Calculated properties

r²SCAN+rVV10 run on NSe2 (P1) finished: mean Bader effective charge QB of N = -0.02 e, mean Bader effective charge QB of Se = 0.01 e